First-principles data

* orthorhombic Al4GaSb5 (Imm2), Sb antisite on the Al site (SbAl), site 4d at 0 0.4 0.0: r²SCAN+rVV10 with HSE06 band edges unpaired electron count at charge +2 0.00, unpaired electron count at charge +1 1, unpaired electron count at charge 0 0.00, unpaired electron count at charge -1 1, unpaired electron count at charge -2 0.00
* MgGa2O4 (P4122), Li on Mg's site: r²SCAN with HSE06 band edges unpaired electron count at charge +1 0.00, unpaired electron count at charge 0 1, unpaired electron count at charge -1 0.00
* diopside (MgCaSi2O6), N-on-O substitution (NO), site 8f at 0.15 0.02 0.0: r²SCAN with HSE06 band edges unpaired electron count at charge +3 0.00, unpaired electron count at charge +2 1, unpaired electron count at charge +1 0.00, unpaired electron count at charge 0 1, unpaired electron count at charge -1 0.00
* orthorhombic MgSiP2 (Pna21), O-on-P substitution (OP), site 4a at 0.05 0.61 0.36: r²SCAN with HSE06 band edges unpaired electron count at charge +1 0.00, unpaired electron count at charge 0 1, unpaired electron count at charge -1 0.00
* monoclinic AgSnO5P (C2/c), missing Sn atom (VSn): r²SCAN with HSE06 band edges (remark: further charges may be stable) unpaired electron count at charge -2 0.00, unpaired electron count at charge -3 1
* rhombohedral Te4O9 (R-3), N-on-O substitution (NO), site 18f at 0.03 0.77 0.55: r²SCAN+rVV10 with HSE06 band edges (remark: further charges may be stable) unpaired electron count at charge +3 0.00, unpaired electron count at charge +2 1, unpaired electron count at charge +1 0.00, unpaired electron count at charge -1 0.00
* anti-CdCl2-type Cs2O (R-3m), interstitial O: r²SCAN+rVV10 with HSE06 band edges (remark: further charges may be stable) unpaired electron count at charge 0 0.00, unpaired electron count at charge -1 1, unpaired electron count at charge -2 0.00
* rhombohedral TiAl2MgO6 (R3), F-on-O substitution (FO), site 9b at 0.06 0.7 0.28: r²SCAN with HSE06 band edges (remark: further charges may be stable) unpaired electron count at charge +1 0.00, unpaired electron count at charge 0 1
* karrooite (Ti2MgO5) (Cmcm), Cl-on-O substitution (ClO), site 8f at 0 0.05 0.11: r²SCAN with HSE06 band edges (remark: further charges may be stable) unpaired electron count at charge +1 0.00, unpaired electron count at charge 0 1
* rhombohedral In6TeO12 (R-3), In antisite on the Te site (InTe): r²SCAN with HSE06 band edges (remark: further charges may be stable) unpaired electron count at charge 0 3, unpaired electron count at charge -1 2, unpaired electron count at charge -2 1, unpaired electron count at charge -3 0.00
* tungstenite (WS2) (P63/mmc), N-on-S substitution (NS): r²SCAN+rVV10 with HSE06 band edges unpaired electron count at charge 0 1, unpaired electron count at charge -1 0.00
* ZnTe (F-43m), C on Te's site: r²SCAN+rVV10 with HSE06 band edges (remark: further charges may be stable) unpaired electron count at charge -1 1, unpaired electron count at charge -2 0.00